Q: What does r2SCAN molecular dynamics give for the recoil ejection of Cl from the surface of rearranged form of bare monoclinic HfO2(001), then modified (O replaced by 2 Cl: 2.8 per nm²) (kick along the outward normal to the Cl atom, which has 3 Cl-Hf bonds to the surface and lies 2.26 Å below the highest atom, 1.06 nm² cell at 0 K) (remark: not checked against measurements; the fragment may still share charge with the slab where its flight was stopped)?
A: The recoil energy threshold is 7.31 eV and the threshold recoil energy normalized to the frozen-atom removal energy is 1.27.

Task: estimate the r2SCAN molecular dynamics result for the recoil ejection of Cl from the surface of chlorine-modified silicon (100) (starting surface: clean, p(2×2) asymmetric dimers, amount added: 10.2 atoms/nm²) (outermost Cl atom with 1 Cl-Si bond to the surface, recoil along the outward surface normal, 1.18 nm² cell, 0 K) (remark: this method missed its lab check on differences between elements' cohesive energies; may be off, as the trajectory didn't conserve energy well).
Answer: minimum recoil energy for the Cl to leave as Cl3Si 3.67 eV

Q: What does r2SCAN molecular dynamics give for the recoil ejection of TiCl from the surface of initially bare TiN(100), then modified (added Cl: 1.4 per nm²) (kick along the outward normal to the group TiCl as a whole, which has 5 Ti-N bonds to the surface and whose Ti lies 2.35 Å below the highest atom, 0.71 nm² cell at 0 K) (remark: not checked against measurements; the threshold for a recoil of one of its atoms alone could be quite different)?
A: The recoil energy threshold is 8.51 eV and the threshold recoil energy normalized to the frozen-atom removal energy is 1.03.

Q: What does r2SCAN molecular dynamics give for the recoil ejection of MoF from the surface of monolayer of MoS2 with S replaced by F at 1.4 per nm² (outward-normal kick to the whole MoF group incl. shared ligands, 5 Mo-S and 2 F-Mo bonds to the surface, Mo 1.58 Å below the highest atom, 1.40 nm² cell, 0 K) (remark: not checked against measurements; it probably has to squeeze past another atom; the threshold for a recoil of one of its atoms alone could be quite different)?
A: The recoil energy threshold is 15.3 eV and the threshold recoil energy normalized to the frozen-atom removal energy is 1.32.